{"compound": "aqueous [AlF6]³⁻", "system": "octahedral, singlet", "method": "B3LYP-D4/C-PCM with 12 explicit outer waters", "mean bond length from Al to F [Å]": 1.837, "number of hydrogen bonds donated to the outer waters": 0.00, "number of hydrogen bonds accepted from the outer waters": 11}